Cu3Au-type VIr₃, substitutional tungsten on the vanadium site (W_V), 1/8 substitution; DFT-LDA (remark: doubtful: it includes the strain energy of another functional's geometry); substitution energy 0.7 eV
RuNi₄Al₅ in P4/m, tetragonal, neutral aluminum-site vacancy (V_Al) (8-fold site), 30-atom supercell, elemental reference states; DFT (PBEsol); defect formation energy 2.8 eV